| Compound | Symmetry | Case | Functional | Remark | Result | measured |
|---|---|---|---|---|---|---|
| InSiTe₃ | P3̄1m, trigonal | - | HSE | - | calculated band gap 0.95 eV | - |
| arsenopyrite-type RuAsS | - | - | HSE | - | calculated direct gap E_g^dir 2.02 eV; ρ 7.24 g/cm^3; energy above the lowest-energy combination of other phases 12 meV/atom | density = 7.08 g/cm³ (ruarsite) |
| K₂SnSe₂ | P2₁/c, monoclinic | bismuth incorporated on the selenium sublattice | the study of a defect (r2SCAN+rVV10, against HSE06's band edges) | - | defect formation energy for a midgap Fermi level, minimized over the allowed atomic chemical potentials 0.69 eV | - |
| Ca₄V₂O₉ | P3̄c1, trigonal | - | DD-RSH-CAM | - | calculated difference between the lowest direct and fundamental band gaps (E_dir − E_g) in DD-RSH-CAM 0.02 eV | - |
| Cu5Au6 | Immm | (100) surface | RPBE | - | surface energy 0.77 J m⁻² | - |
| Sr2Ga2O5 | Pbca | (100) surface | r2SCAN+rVV10 | - | surface energy 1.18 J m⁻² | - |
| Sm2(CN2)3 | C2/m | - | r²SCAN | 4f moments left out | net spin moment 0.00 μB/atom | - |
| Ta₁₂MoO₃₃ | C2, monoclinic | - | HSE | - | calculated direct gap E_g^dir 4.17 eV; ρ 7.32 g/cm^3; energy above the lowest-energy combination of other phases -19 meV/atom | - |
| Sc₅Ru₃ | P6₃/mcm, hexagonal | - | GGA-PBEsol | - | volume 18.3 Å3/atom | - |
| Ru₃Si | P4/mmm, tetragonal | - | r²SCAN | - | ρ 10.59 g/cm^3; energy above the lowest-energy combination of other phases 77 meV/atom; cohesion energy 6.13 eV per atom; density of states at the Fermi level 0.61 per eV per atom | - |
| Sc2AgS | Cmcm | (111) surface | r²SCAN | - | surface energy 0.92 J m⁻² | - |
| TiNiRh2 | P4/mmm | (001) surface | r²SCAN | - | r²SCAN ΔE_ads(H) -0.788 eV | - |
| Nd5AlTe4 | I4/m | - | r2SCAN+rVV10 | - | elongation of the Wulff polyhedron 1.02; flatness of the Wulff construction 1; dominant facet family's share of the equilibrium crystal shape (ECS) area 49 %; Wulff-averaged surface energy 0.67 J m⁻²; 5 nm particle formation energy -1.271 eV per atom; sphericity of the Wulff shape 0.84 | - |
| Sc₃Sb₂Se(010) slab | Immm, orthorhombic | - | RPBE | on (010), next to Sc | RPBE energy of H₂ fragments coadsorbed on neighboring sites 1.25 eV | - |
| Sc₃₅FeSb₁₈P₁₈ | P3m1, trigonal | - | GGA-PBEsol | - | bulk elastic modulus 84 GPa | - |
| Ag₁₆Cu₈IrP₇Se₃₂ | P1, triclinic | - | r²SCAN | - | ρ 5.84 g/cm^3; energy above the lowest-energy combination of other phases 43 meV/atom; cohesion energy 3.11 eV per atom | - |
| Sc₂GaTe | P6₃/mmc, hexagonal | - | r2SCAN+rVV10 | - | ρ 5.07 g/cm^3; energy above the lowest-energy combination of other phases 183 meV/atom; cohesion energy 4.35 eV per atom; density of states at the Fermi level 0.52 per eV per atom | - |
| ScB₃O₆ | C2, monoclinic | - | HSE | - | volume 11.6 Å3/atom | - |
| Be₁₅CoO₁₆ | Cm, monoclinic | - | r²SCAN | - | formation enthalpy -2.83 eV per atom | - |
| LiInGeO4 | Pnma | - | derived from HSE06, and from the study of self-trapping (r2SCAN, with the carrier's self-interaction removed), with any spin-orbit correction | - | calculated bandgap with any SOC correction, minus the depth of the hole polaron level 2.35 eV | - |
| CrP₂O₇ | P2₁, monoclinic | - | r2SCAN+rVV10 | - | net spin moment 0.20 μB/atom | - |
| BiCu₃Ni₄O₁₂(100) slab | Im3̄, cubic | slab: large | r²SCAN | - | r²SCAN ΔE_ads(H) -2.36 eV | - |
| NiCu₄Al₅(010) slab | C2/m, monoclinic | non-spin-polarized | r²SCAN | - | work function φ 4.77 eV | - |
| NdCo₂B₂ | I4/mmm, tetragonal | - | r²SCAN | 4f levels left out | calculated band gap 0.00 eV | - |
| V₉Fe₃Ga₄(122̄) slab | Pm, monoclinic | - | r²SCAN | - | surface energy 2.19 J m⁻² | - |
| Mg2SnN | P63/mmc | - | r²SCAN | - | volume 16.8 Å3/atom | - |
| BaMg₂In₂ | I4/mmm, tetragonal | - | r²SCAN | - | volume 29.9 Å3/atom | - |
| VSe2I2 | C2/m | - | r2SCAN+rVV10 | - | elastic shear modulus 12 GPa; modulus of elasticity 31 GPa | - |
| La₂NiGa | P2₁/m, monoclinic | nitrogen interstitial defect | r²SCAN | - | N binding energy (one added atom) 1.89 eV; relaxation volume of one N interstitial 5.3 Å³; net spin moment change of the simulation cell after inserting one nitrogen atom 0.00 Bohr magnetons | - |
| La₃BiO₆(011) slab | Ibca, orthorhombic | - | r²SCAN | - | surface energy 0.74 J m⁻² | - |
| HfNiGa | P6̄2m, hexagonal | - | r²SCAN | - | ρ 11.26 g/cm^3; energy above the lowest-energy combination of other phases -65 meV/atom; cohesion energy 5.31 eV per atom; density of states at the Fermi level 0.25 per eV per atom | - |
| Ca₈NiPt₇F₄₈(101̄1) slab | R3̄, rhombohedral | non-spin-polarized | r²SCAN | perhaps lowered by a distortion | surface energy 0.71 J m⁻² | - |